Task: estimate the GGA-PBEsol result for Se_Cu^{0} in CuGePSe (#160) (supercell of 28 atoms).
Answer: density of states within about 0.4 eV of the Fermi level 0.326 states/eV per atom